First-principles data

SiO2(101) (α-cristobalite, 4.9 single silanols/nm²), reaction O-La(C5H5)2* + H2O → O-La(C5H5)(OH)* + CpH (co-reactant's ligand exchange; following O-H* + LaCp3 → O-La(C5H5)2* + CpH; the grafted La is bonded to two O and two OH of the surface), 1.63 nm² surface cell by r²SCAN+rVV10 => highest occupied level of the slab (before the step, relative to vacuum) -5.69 eV, lowest unoccupied level of the slab (before the step, relative to vacuum) -1.69 eV, change in the cell's outward dipole (at the transition state, from the surface before the step) -0.03 e Å